DFT results

formula  space group  theory  result
Ti$_{4}$VTe$_{8}$  R$\bar{3}$m  r²SCAN+rVV10  states at Fermi level with spin-orbit coupling 0.54 per eV per atom
LaMnS$_{3}$  Pnma  r2SCAN  quadrupole coupling size (Mn) 5.52 MHz; highest NQR line (Mn) 1.52 MHz
CuScSnTe2Se  Cmcm  r2SCAN  electron mass (along b) 0.51 m_e; electron mass (along a) 0.55 m_e; electron mass (along c) 1.3 m_e
Cs$_{2}$B$_{4}$O$_{5}$(OH)$_{4}$·H$_{2}$O  P$\bar{1}$  r2SCAN  electron density of states mass 0.56 m_e; effective density of conduction states at 300 K 1e+19 per cm³; distance to the next conduction band 1.20 eV; hole mass 36 m_e; hole density of states mass 14 m_e; effective density of valence states at 300 K 1.3e+21 per cm³